DFT results

DFT (r2SCAN) predicts that BiScMoO6 (Pca21, orthorhombic) has an energy of formation of -2.4 eV per atom.